an In dangling bond (back-bonded to two P and one O) near the Al2O3/In-terminated InP(001) interface (0.4 Å into the InP from interface 2, the lower cation-terminated (001) face of InP against Al2O3, total charge +1, reaction: In-H + H in a bond of the channel → bare In + H2) was studied in HISS (remark: one path at one site in one model; the bonds that change differ from those named; not checked against measurements), where its energy of the transition state relative to the neutral dangling bond alone, H2 in the gas and a hole at the valence edge of InP equals -0.17 eV.